Simulation summary

surface reaction SiF(ads) → F(ads) + Si(ads) on Si-terminated t-WSi2(112), t = tetragonal / harmonic transition-state theory on optB88-vdW//rev-vdW-DF2 (remark: the same calculation in rev-vdW-DF2 missed its lab check on barriers; the surface itself rearranges) / 200 °C forward rate constant, log10(k/s⁻¹) 6.0 / 300 °C forward rate constant, log10(k/s⁻¹) 7.3 / 400 °C forward rate constant, log10(k/s⁻¹) 8.1 / base-10 logarithm of the per-site reverse rate constant in s⁻¹ at 300 °C and unit coverages 1.3
TiOsSi (space group Ima2), r2SCAN structure, axes c < a < b / HSE06 / ρλ along the a axis at constant λ 28.3 ×10⁻¹⁶ Ω m² / b-axis ρ₀λ figure of merit in the constant-mean-free-path approximation 71.6 ×10⁻¹⁶ Ω m² / resistivity–mean free path product for transport along c, constant-λ approximation 70.2 ×10⁻¹⁶ Ω m² / ρ0λ from the directionally averaged conductivity in the constant-mean-free-path approximation 47.2 ×10⁻¹⁶ Ω m²
V_O defect in amorphous In-Ga-Zn oxide, In/Ga/Zn = 1/4/1, 174-atom sample no. 5 / HSE06 (relaxed in HSE06) (remark: a learned potential made the glass; not checked against measurements) / activation energy for long-range migration out of the deepest trap site, charge +2 1.59 eV
adsorbate-free W (110) facet, surface W atom (bonded to 10 W, and to O of the adsorbate; 0.1 Å above the adsorbate-free surface's top heavy atom; one of 2 alike) beside intact adsorbed CO2, coverage 0.88 per nm² / r²SCAN ΔSCF on r²SCAN+rVV10 geometries (remark: its lab check passed, but had no case like this; at best metastable, as a reacted form is lower) / binding energy Eb of the tungsten 4f7/2 level with respect to the Fermi energy after calibration to one experimental line 31.38 eV / ΔBE(W 4f7/2) vs. the substrate peak -0.01 eV / initial-state contribution to the substrate-referenced tungsten 4f7/2 binding-energy shift 0.16 eV / W 4f7/2 core-level shift from the substrate line (final-state part only) -0.17 eV
GaN, layered hexagonal, buckling suppressed by constraint, Nd dopant on 16.7% of cation sites, stress-free, one quasi-random Ga40Nd8N48 cell / r²SCAN+rVV10 / mean Bader charge on Ga atoms 1.64 e / mean Bader charge on Nd atoms 1.90 e / mean Bader charge on N atoms -1.68 e
the Σ37 (610)[001] symmetric tilt grain boundary in CsCl-type RuAl / r²SCAN + Landauer transport (remark: this method missed its lab check on pure metals' clean boundaries) / spin-up RA product 1.21 fΩ m² / AR_↓ 1.21 fΩ m²
MoOCl4* + Si* → MoOCl3* + SiCl* on Mo(110) (10.7 Si/nm² precoverage), 1.12 nm² cell / harmonic transition-state theory on RPBE//rev-vdW-DF2 (remark: the surface itself rearranges; an adsorbed state may be short-lived; it may split as it lands; a ligand has nearly left the adsorbed molecule; only an estimate, as no saddle converged; may be too fast, as any rise to the separated fragments isn't counted) / log10 of the forward rate constant in site⁻¹ s⁻¹ at 200 °C and unit coverages 5.8 / log10 of the forward rate constant in site⁻¹ s⁻¹ at 300 °C and unit coverages 6.9 / log10 of the forward rate constant in site⁻¹ s⁻¹ at 400 °C and unit coverages 7.7
the reaction Al(C2H5)3I* → Al(C2H5)2I* + C2H5* on Al-terminated θ-CuAl2(001) / rev-vdW-DF2 (remark: this method puts whole depositions too far uphill) / reaction energy for separately adsorbed reactants and products -0.49 eV
heavily gallium-doped In2O3 (Ia-3) with 6.25% indium-site substitution (1.9×10²¹ cm⁻³), periodic array of neutral dopants, site beside 6 O, at the undoped r2SCAN lattice, site symmetry -3 / r²SCAN (remark: not checked against measurements; another form is close in energy, and other methods may prefer it) / interatomic distance from Ga averaged over its first nearest neighbors (1NN) 2.050 angstrom / off-centre displacement of gallium 0.00 angstrom / mean nearest-neighbour distance at the substitution site in the pristine host 2.183 angstrom / mean linear eigenstrain of the cell -0.531 % / dopant lattice expansion coefficient β = (Δa/a)/N -2.78 Å3 / computed band gap change due to dopant-induced lattice strain alone 0.090 eV
gaseous ScH(OMe)2, name: hydridodimethoxoscandium / ωB97M-V//ωB97X-D3(BJ) / H 1s character of the orbital vacated on vertical ionization 68 % / Sc 4s character of the orbital vacated on vertical ionization 12 % / Sc 3d character of the orbital vacated on vertical ionization 8 % / O 2p character of the orbital vacated on vertical ionization 7 % / proportion of the orbital losing an electron on vertical ionization that is not described by the free atoms' occupied shells 5 % / √⟨r²⟩ of the orbital emptied upon vertical ionization 1.5 angstrom
the gas-phase ion-pair formation e⁻ + GeH(OMe) → Ge(OMe)⁺ + H⁻ + e⁻ / r²SCAN-D4//ωB97X-D3(BJ) (remark: not checked against measurements) / 0 K thermochemical limit for the reaction 8.72 eV
a-HfO2 with a surface OH coverage of 6.7 per nm², reaction C5H13O3Si* + H* → C5H14O3Si at a full inhibitor layer of trimethoxy(propyl)silane (bound by Si(nPr)(OMe)3 + H* → SiC5H13O2* + CH4O; 2.5 per nm²), 1.19 nm² cell / r²SCAN+rVV10 (remark: one patch of a glass that a learned potential made) / dTS(H–O) of the bond formed in the reaction 1.17 angstrom / O–H separation at the saddle point for the bond that breaks 1.25 angstrom / O-Hf interatomic distance at the TS geometry (shorter of two bonds broken in the reaction) 2.57 angstrom / longer of the two scissile O–Hf bond lengths in the TS geometry 3.75 angstrom / lower bound on ν_imag of the transition state 395 cm-1 / zero-point energy (ZPE) correction to the activation barrier -0.13 eV
amorphous GaZnO_x (Ga/Zn = 1/1), O atom (bonded to 2 Ga and 1 Zn; 3.27 Å from the defect) at an O vacancy (charge 0; the missing O was bonded to 2 Ga and 2 Zn; nearest metals Zn at 1.7 Å, Ga at 1.8 Å, Ga at 1.8 Å, Zn at 2.6 Å and Zn at 3.1 Å) / HSE06 on r²SCAN geometries (remark: such values missed their lab check; a learned potential made the glass; the sign means little, as η is near 1) / electric quadrupole coupling constant C_Q of the O-17 nucleus -4.76 MHz
gas-phase reaction W(NEt2)6 → W(NHEt)(NEt2)5 + C2H4 / PBE0-D3(BJ) (remark: not checked against measurements) / enthalpy of activation at 298 K (one step) 268.4 kJ mol⁻¹ / one-step entropy change on activation at 298 K and 1 bar -5 J/(mol K)
Cu2O(100) with 5.6 bridging OH/nm² (model of native copper oxide), acetic acid adsorbed, 1.43 nm² cell, gas at 10 Pa / transition-state theory on optB88-vdW//r²SCAN+rVV10 (remark: not checked against measurements) / base-10 logarithm of the equilibrium fractional coverage of the intact adsorbate at 250 °C, without reactions -5.1
conversion of the ring substituent C(CH)(CH3) to C(C)(CH3) in adsorbed cyclo[C(C(CH)(CH3))CHCHC(CH2)CHCH], with release of H* onto Ru(0001) / optB88-vdW//rev-vdW-DF2 (remark: the same calculation in rev-vdW-DF2 missed its lab check) / activation barrier relative to the adsorbed reactant 0.26 eV